Computed values

Calculations on the Mn 2p core level of indium manganite (No. 194) (reference: ferromagnetic MnP, in space group 62) with r²SCAN yield an E_B measured from E_VBM of 639.45 eV, a core-level ΔE_b of 0.75 eV and a final-state contribution to the core-level shift of 0.69 eV.

With r²SCAN, we obtain for the Ag 3d core level of AgRhF6 (No. 2) (reference: silver, in space group 225) an E_B measured from E_VBM of 364.95 eV, a core-level ΔE_b of -3.35 eV, an initial-state shift of -2.03 eV and a final-state contribution to the core-level shift of -1.32 eV.

Calculations on the Fe 2p core level of CsFe2S3 (Cmcm) (reference: LaFePO, in space group 129) with r²SCAN yield an E_B measured from E_VBM of 707.81 eV, a core-level ΔE_b of 1.01 eV and a final-state contribution to the core-level shift of 0.50 eV.

Calculations on the Cu 2p core level of distrontium copper trioxide (No. 71) (reference: copper, in space group 225) with r²SCAN (remark: Divalent Cu's line probably comes out about 2 eV too low, so even the shift's sign may be wrong) yield an E_B measured from E_VBM of 931.98 eV, a core-level ΔE_b of -0.72 eV and a final-state contribution to the core-level shift of -0.86 eV.

With HSE, we obtain for the Gd 3d5/2 core level of M-gadolinium orthotantalate an E_B measured from E_VBM of 1179.52 eV.

Calculations on the Fe 2p core level of Cu4FeGe2S7 (No. 5) (reference: LaFePO, in space group 129) with r²SCAN yield an E_B measured from E_VBM of 707.22 eV, a core-level ΔE_b of 0.42 eV and a final-state contribution to the core-level shift of 0.05 eV.